First-principles data

zincblende AlN, substitutional silver impurity at the aluminum site, site fraction 1/27 by vdW-DF-cx => net spin moment of the cell 2 μB, largest spin moment on one atom 0.410 μB
ordered Mg₀.₈Zn₀.₂Rh in P4/mmm by rev-vdW-DF2 => calculated band gap 0.0 eV